DFT results

amorphous SiO2 of low density, one H2O molecule, at one cell's bottleneck, in a ring of 9 Si and 9 O atoms, centred 2.33 Å from the nearest atom of the undisturbed glass, closest contact H to O 1.86 Å, at the transition state by r²SCAN+rVV10 (remark: the glass is a bond-switching model) -> 7th highest harmonic eigenfrequency of the guest with the glass immobilised 250 1/cm, 8th highest harmonic eigenfrequency of the guest with the glass immobilised 200 1/cm